Crystal; System; Method; Remark; Hf 4f7/2 BE shift from the substrate signal [eV]
hydroxylated monoclinic HfO2(-111), with 2.3 terminal OH and 2.3 bridging OH per nm²; "surface Hf atom (bonded to 6 O, and to O of the adsorbate; 1.8 Å below the adsorbate-free surface's top heavy atom; one of 2 alike) beside the adsorbed product of the step OH* + MeSO3H → O3SMe* + H2O, coverage 0.76 per nm²"; PBEsol ΔSCF on r²SCAN+rVV10 geometries; "its lab check passed, but had no case like this; the product may have lower forms; less sure for a transition metal in a compound"; 0.14